According to optB88-vdW//rev-vdW-DF2, the reaction Ru(CH2CHCHCH2)(PhEt)* → Ru(CH2CHCHCH2)* + PhEt* on Ru(10-15) precovered with 5.9 O per nm² (1.69 nm² cell, PhEt: ethylbenzene) (remark: the same calculation in rev-vdW-DF2 missed its lab check on clean surfaces' barriers; the layer rearranges into a higher form than its reference, and a lower one may exist; the search may have missed a lower arrangement of the layer; a lower path, on which other bonds change too, may exist; only an estimate, as no saddle converged) has an activation barrier from the adsorbed reactant of 0.40 eV and an energy of the transition state relative to the gas-phase reactant of -2.57 eV.
At the optB88-vdW//rev-vdW-DF2 level, the decomposition of SiBr₃CH₃* into SiBr₂CH₃* and Br* over Si/Ti-terminated TiSi₂(131) in the C54 phase (lattice constants ordered a < b < c) (remark: the same calculation in rev-vdW-DF2 missed its lab check) shows an activation barrier from the adsorbed reactant of 0.07 eV and an energy of the transition state relative to the gas-phase reactant of -1.18 eV.